the reaction BH2Cl* → BHCl* + H* on Mo(110) | rev-vdW-DF2 (remark: not checked against measurements) | surface reaction energy ΔE, each adsorbate in its own cell: -0.01 eV
In-doped wurtzite Al0.75Sc0.25N with In on 12.5% of cation sites, zero stress, one Al30Sc12In6N48 special quasirandom structure (SQS) | r²SCAN | longitudinal acoustic velocity along c (open circuit): 8.45 km/s